Computed values

the decomposition of RuCl₂(CO)₃* to RuCl₂(CO)₂* + CO* on Al-terminated RuAl(100) with an overlayer of 14.9 Al atoms nm⁻² (A = 1.07 nm²) was studied in harmonic transition-state theory on RPBE//rev-vdW-DF2 (remark: the layer is metastable; only an estimate, as no saddle converged; may be too fast, as any rise to the separated fragments isn't counted; further bonds break past the saddle), where its log10 γ at 300 °C, γ = reaction probability per gas-surface collision equals 0.0.
Within PBEsol ΔSCF on r²SCAN+rVV10 geometries, an O atom (in C2H6InO; bonded to H and In, and to Zn of the surface) of the adsorbed product of the step O-InEt2* + H2O → O-InEt(OH)* + C2H6 (earlier: InEt3 binds at O-H and loses Et as C2H6) on hydroxylated wurtzite ZnO(0001) with a bridging OH density of 5.6 × 10¹⁴ cm⁻² (at a coverage of 0.92/nm²) (remark: not checked against measurements; the slab has an unscreened polarization field; the product may have lower forms) is found to have an O 1s CLS relative to O coordinated to 2 H in an isolated H$_2$O molecule of -5.25 eV.
A Zn atom (bonded to 4 O; 2.58 Å from the defect) at an O vacancy (charge +2; the missing O was bonded to 2 In and 1 Zn; nearest metals In at 2.4 Å, Zn at 2.6 Å, In at 2.8 Å, In at 3.0 Å and In at 3.1 Å) in amorphous In-Zn oxide (In:Zn = 2:1) was studied in HSE06 on r²SCAN geometries (remark: such values missed their lab check; a learned potential made the glass), where its ⁶⁷Zn C_Q equals 57.0 MHz.
the third transition state in the aqueous cleavage of the Si-H bond of Si(OSiH3)(SiH3)2-H (a cluster model of silicon's native oxide) by OH⁻ with N(CH3)4⁺ (3 further explicit waters, etchant at 1 mol/L, its parts already together, associative path; at this point: H transfer) was studied in ωB97M-V/SMD//B3LYP-D4, where its q$_{IAO}$(central Si) equals 1.06 e and its leaving H atom charge (IAO) equals -0.46 e.
Na$_\text{i}$ diffusion in Ta$_2$N in P-31m was studied in optB86b-vdW on r²SCAN geometries (remark: not checked against measurements), where its E$_m$ in the (001) plane equals 0.73 eV, its activation energy for migration in three dimensions equals 1.31 eV and its solution energy at the highest saddle point, relative to bulk Na equals 9.17 eV.
Within DFT-r2SCAN, an O atom (of a hydroxyl; neighbours In at 2.19 Å (which has 6 O), In at 2.20 Å (6 O), In at 2.34 Å (4 O); H at 0.974 Å; 0.97 Å from the defect) at interstitial H (charge -1; as a hydroxyl; nearest metals In at 2.5 Å, Ga at 2.6 Å, In at 2.6 Å, In at 2.7 Å and In at 3.3 Å) in amorphous indium-gallium oxide (2:1 In:Ga) (remark: such values missed their lab check; a learned potential made the glass; metals trap two of the electrons, and in HSE06 such forms are almost never as stable as charge +1) is found to have a C_Q(¹⁷O) of -5.63 MHz and a quadrupolar asymmetry parameter η$_Q$ of 0.57.
Within DFT-r2SCAN, interstitial hydrogen in amorphous indium tin zinc oxide (In:Sn:Zn = 4:1:1) (O-In2Sn1 sites, averaged) (remark: a learned potential made the glass; not checked against measurements) is found to have a ΔE$_{site}$ relative to the average oxygen site (charge +1) of -0.19 eV.
Within HSE06 ΔSCF on r²SCAN+rVV10 geometries, a Si atom (bonded to O and 3 C) of intact adsorbed SiMe3(OMe) on bare Ge(100) in the p(2×2) buckled-dimer reconstruction (at a coverage of 0.78/nm²) (remark: its lab check passed, but had no case like this) is found to have a Si 2p3/2 binding energy (referenced to the vacuum level of the adsorbate-free surface, calibrated to one measured line) of 106.53 eV.
Within r²SCAN+rVV10, the reaction Si-O + H2 → Si-H + H-O of one molecule with one Si-O bond in glassy ZrSiO$_4$ (reacted configuration for one typical 1.64 Å bond, starting first shell of attacked Si: 4 O, of departing O: 2 Si, starting angle at O 120°) (remark: a learned potential made the glass; other bonds change too) is found to have an attacked-Si Bader charge of 3.10 e, a Bader charge of the leaving oxygen of -1.45 e, a Bader charge on the attacking H atom of the molecule of -0.65 e and a transferred-H Bader charge of 0.65 e.
A Si–Si defect pair (Si$_\text{Hf}$–Si$_\text{Hf}$) in monoclinic HfO$_2$ in P2$_1$/c (M$_{tot}$ = 0 μ_B at q = 0, M$_{tot}$ = 1 μ_B at q = -1) was studied in HISS (remark: one charge is never the lowest (negative U); one vibration describes it poorly; such values missed their lab check), where its Huang–Rhys factor S for relaxation in charge state 0 from the geometry of charge state -1 equals 54, its effective phonon energy ħΩ in charge state 0, along the 0/-1 configuration coordinate equals 48 meV and its effective phonon energy ħΩ in charge state -1, along the 0/-1 configuration coordinate equals 32 meV.
Within DFT-r2SCAN, a Ge–Be defect pair (Ge$_\text{Ga}$–Be$_\text{Ga}$) in wurtzite GaN in P6$_3$mc (q = 0) is found to have an atoms-in-molecules (AIM) charge of one nitrogen atom 1.1 Å from the defect's center of -1.69 e, an atoms-in-molecules (AIM) charge of one nitrogen atom 2.0 Å from the defect's center of -1.74 e, a N Bader charge averaged over 2 atoms located 2.5 Å from the center of the defect of -1.61 e, a Ga Bader charge averaged over 2 atoms located 2.7 Å from the center of the defect of 1.61 e, a N Bader charge averaged over 2 atoms located 2.9 Å from the center of the defect of -1.74 e and an atoms-in-molecules (AIM) charge of one nitrogen atom 3.3 Å from the defect's center of -1.61 e.
An N atom (in C4H10N; bonded to 2 C, and to Zr of the surface) of reacted Ta(NtBu)(NEt2)3 (split into C12H29N3Ta (on O and Zr) and C4H10N (on Zr)) on bare monoclinic-phase ZrO$_2$ (-111) substrate (at a coverage of 0.56/nm²) was studied in r²SCAN ΔSCF on r²SCAN+rVV10 geometries (remark: its lab check passed, but had no case like this; other products may be lower), where its N 1s binding energy (referenced to the vacuum level of the adsorbate-free surface, calibrated to one measured line) equals 402.11 eV.
Within HSE06 on r²SCAN geometries, a Zn atom (bonded to 4 O at 1.92 to 2.00 Å) in amorphous Ga-Zn oxide (Ga:Zn = 1:2) (defect-free, quenched sample 7) (remark: such values missed their lab check; a learned potential made the glass) is found to have a ⁶⁷Zn C_Q of 27.4 MHz.
Within RPBE, diffusion of the pair of substitutional Ti and a vacancy on Al sites along the Σ5 (310)[001] symmetric tilt grain boundary in CsCl-type IrAl (remark: not checked against measurements) is found to have a migration activation energy E$_a$,m parallel to [001] of 2.02 eV, a migration activation energy E$_a$,m parallel to [1-30] of 4.07 eV, a lowest-direction migration energy relative to bulk of -1.27 eV and a migration barrier in the easiest direction minus the bulk's, plus the segregation energy of -1.57 eV.
Within RPBE//rev-vdW-DF2, C$_2$H$_5$* → CH$_3$CH* + H* on the Al-terminated NiAl(100) surface is found to have an activation barrier relative to the adsorbed reactant of 1.38 eV.
the reaction CH3CH2I* → CH2CH2I* + H* on Mo(110) precovered with 2.3 (EtCp) per nm² (1.75 nm² cell) was studied in optB88-vdW//rev-vdW-DF2 (remark: the same calculation in rev-vdW-DF2 missed its lab check on clean surfaces' barriers; the path may rise further; any barrier to entering the layer is left out; only an estimate, as no saddle converged; a reactant or product has no intact minimum; further bonds break past the saddle), where its transition-state energy referenced to the vapour-phase reactant equals -0.53 eV.
Cl$_\text{i}$ diffusion in W$_2$C in P-31m (1 bar Cl$_2$ atmosphere, fastest transport direction, lying in the (001) plane, ideal dilute solution assumed, compound formation excluded) was studied in RPBE + harmonic transition-state theory on rescaled r²SCAN geometries and vibrations (remark: not checked against measurements; reaching this path from the most stable site may cost more), where its log₁₀[Φ/(atoms m⁻¹ s⁻¹)] at 100 °C equals -75.4, its log₁₀[Φ/(atoms m⁻¹ s⁻¹)] at 400 °C equals -34.2 and its log₁₀[Φ/(atoms m⁻¹ s⁻¹)] at 800 °C equals -15.1.
The reaction Sc* + F* + NH3(g) → Sc(NH2)* + HF(g) at a top Sc atom (originally bonded to 5 F) on ScF3(100) at its fivefold site (1.62 nm² cell) was studied in HSE06-D3(BJ)//r²SCAN+rVV10 (remark: not checked against measurements; includes a rearrangement of the surface), where its reaction energy of ligand uptake equals 1.02 eV.
Within LAK on r²SCAN geometries, an O atom (bonded to 2 Ga and 1 Zn; 3.19 Å from the defect) at interstitial H (charge -1; as H on metal; nearest metals Ga at 1.7 Å, Ga at 1.8 Å, Ga at 2.8 Å, Ga at 3.0 Å and Ga at 3.6 Å) in amorphous gallium-zinc oxide (5:1 Ga:Zn) (remark: such values missed their lab check; a learned potential made the glass; usually not the lowest form at this charge; includes a lasting rearrangement of the glass) is found to have a C_Q(¹⁷O) of 4.80 MHz.
Within DFT-r2SCAN, grain boundary diffusion of Cl along the Σ5 (210)[001] symmetric tilt grain boundary in fcc Cu (remark: this method missed its lab check; may depend on the cell's width) is found to have a Cl interstitial/interstitialcy migration energy, [1-20] direction of 1.05 eV.
an extra Mn atom in amorphous HfSiO4 (charge +2, Fermi level at mid-gap, mean over cells' lowest sites) was studied in PBEsol on r²SCAN geometries (remark: not checked against measurements; a learned potential made the glass), where its solution energy relative to bulk Mn equals 0.33 eV and its E$_{sol}$ vs. isolated Mn atom equals -4.22 eV.
F-43m ZnTe containing 2.8×10²⁰ cm⁻³ of Na_Zn defects (1.56% of Zn sites) (neutral dopants in a periodic supercell, lattice constants fixed at the undoped r2SCAN+rVV10 values, without SOC) was studied in LAK on r²SCAN geometries (remark: not checked against measurements), where its carrier group velocity at the Fermi surface divided by that of the pristine host band, corrected for the array's zone folding equals 0.90, its spectral weight retained by the unfolded band at E$_F$ equals 88 %, its site-projected band weight on Na (Fermi surface) equals 0.2 % and its projected weight of the undoped band on the atom to be replaced, at the Fermi surface equals 0.3 %.
Within DFT-r2SCAN, an O vacancy holding two H (charge +2) in non-crystalline In$_2$O$_3$ (remark: not checked against measurements; a learned potential made the glass; without the cell's charged background, about 0.2 eV higher per unit of positive charge; with the core hole its sign may differ) is found to have an O 1s core-level shift ΔE$_B$ in the initial-state approximation, averaged over O within 4 Å of the defect excluding hydroxyl groups and referenced to those atoms without the defect (mean value for 7 sites) of 0.16 eV, an initial-state ΔE$_B$(O 1s) (mean for non-hydroxyl O within 4 Å of the defect, referenced to the same atoms in the defect-free cell, lowest of 7 sites) of 0.06 eV and an initial-state ΔE$_B$(O 1s) (mean for non-hydroxyl O within 4 Å of the defect, referenced to the same atoms in the defect-free cell, highest of 7 sites) of 0.21 eV.
Within DFT-PBEsol, Co in P63/mmc (in shear on (0001) along [2-1-10], other stresses relaxed) (remark: past the first instability in PBEsol) is found to have a net magnetic moment of the 2-atom cell under a shear strain of 12.2% of 3.18 μ_B, a net magnetic moment of the 2-atom cell under a shear strain of 14% of 3.19 μ_B, a net magnetic moment of the 2-atom cell under a shear strain of 14.9% of 3.19 μ_B, a net magnetic moment of the 2-atom cell under a shear strain of 16.2% of 3.2 μ_B and a net magnetic moment of the 2-atom cell under a shear strain of 17.5% of 3.21 μ_B.
Within DFT-r2SCAN, Zr at the Ru(0001)/Ta-terminated WC-type TaN(0001) coincidence interface (A = 1.01 nm² per solute, coincidence lattice of 16:13 surface meshes, azimuthal rotation 13.9°, TaN strained by 2.2% and 2.2%) (remark: not checked against measurements; an idealized interface, with no sites tried inside the TaN) is found to have a minimum segregation energy over all sites, relative to a substitutional site in bulk Ru (negative if bound) of -0.35 eV.
A Si atom (in C8H23N2Si; bonded to 2 H and 2 N, and to 2 Ru of the surface) of reacted SiH2(NEt2)2 (turned into C8H23N2Si (with H from the slab, on Ru)) on Ru(0001) with one fcc-bound H atom per top-layer Ru atom (at a coverage of 0.63/nm²) was studied in RPBE ΔSCF on r²SCAN+rVV10 geometries (remark: not checked against measurements; other products may be lower), where its core-level Si 2p3/2 binding-energy shift (relative to Si bonded to 2 H and 2 N in gaseous SiH2(NEt2)2, after adding the adsorbate-free surface's work function) equals -0.10 eV.
the MoSi$_2$(110)/w-Al$_{0.86}$Sc$_{0.14}$N(0001)/MoSi$_2$(110) heterostructure under short-circuit boundary conditions (8 cation planes thick, ordered alloy with zigzag chains of the rarer cation, tetragonal MoSi2 strained to fit the film, abrupt single-domain model, planes counted from the interface that the polarization points away from) was studied in r²SCAN+rVV10 (remark: not checked against measurements; the electrode is strained by up to 7.5%; an electrode reconstructed), where its mean cation Bader charge q$_{Bader}$ in cation plane 7 equals 2.32 e and its mean cation Bader charge q$_{Bader}$ in cation plane 8 equals 2.19 e.
AlN with dual cation substitution by Mg (8.33%) and Si (8.33%) in the layered-hexagonal (h-BN-type) phase, layers held planar (film constrained in plane to the (0001) net of the wurtzite phase, equibiaxial strain 0%, alloy modeled by one Al$_{40}$Mg$_4$Si$_4$N$_{48}$ SQS) was studied in r²SCAN+rVV10, where its N effective coordination number equals 3.5 and its mean bond length of nitrogen atoms equals 1.821 angstrom.
Within optB86b-vdW, a bilayer of HfSSe (S-Hf-Se from the bottom) on GaSe midway between AbbA BcA and AbbA CaB stacking (stacking notation starts at the bottom, capitals mark anions, common in-plane lattice imposed on the layers) (remark: not checked against measurements; sensitive to the choice of valence shells) is found to have a stacking energy relative to AbbA BcA of 19.12 meV per unit cell and an interlayer spacing d (between the facing atomic planes) of 3.232 angstrom.
zinc on the aluminum site near the interface of a-Al$_2$O$_3$ on a-InGaZnO$_4$ (5.0 Å into the amorphous Al2O3 from interface 1, at a site bonded to 5 O, Fermi level at the VBM of amorphous InGaZnO4, against hcp Zn and fcc Al) was studied in DFT-HSE06 (remark: one site in one model; a hybrid's energy for a metal is a doubtful reference; not checked against measurements), where its ΔE$_f$, charge state +1 equals 5.55 eV and its ΔE$_f$, charge state 0 equals 6.05 eV.
Within PBEsol on HSE06 geometries, a vacancy–Ti defect pair (v$_\text{Mg}$–Ti$_\text{Mg}$) in periclase (MgO) (charge +2, spin 1, about C2v symmetry, nucleus: O with 5 Mg at 2.13 to 2.24 Å, with the most spin, mean of 2 alike) (remark: HSE06, which gave the structure, may spread the hole too far) is found to have an isotropic hyperfine parameter a for ¹⁷O of -11.3 MHz, an anisotropic part b of the ¹⁷O hyperfine interaction (A∥ = a$_{iso}$ + 2b) of -32.3 MHz, a ¹⁷O NQCC of -7.44 MHz and a Voronoi spin population of the atom of 0.482 electrons.
Vacancy-mediated Co diffusion in AlMo$_3$ in Pm-3n (substituting for Mo, as a complex with a vacant Mo site) was studied in RPBE on r²SCAN geometries (remark: not checked against measurements; an upper bound; activation energies built on it missed their lab check), where its energy barrier for migration parallel to [001] equals 2.76 eV, its upper bound on the migration barrier for three-dimensional diffusion equals 2.90 eV and its E$_{saddle}$,max (solute hops) − E$_{min}$ (solute–vacancy pair) equals 2.08 eV.